Simulation summary

compound & symmetry & functional & formation energy [eV atom⁻¹] \\
\hline
Li10Hg2S7 & Fmm2, #42 & r2SCAN & -1.19 \\